Simulation summary

rev-vdW-DF2 predicts that Br_ad on the Al-terminated Al3Ta(110) slab already carrying 17.9 Ta adatoms per nm² (simulation cell of 1.4 nm² in the surface plane) (remark: this method missed its lab check on clean surfaces) has an adsorption energy, with more negative values meaning stronger binding of -4.71 eV and a change in adsorbate binding energy from the clean surface (positive = weakened, negative = strengthened) of -1.29 eV.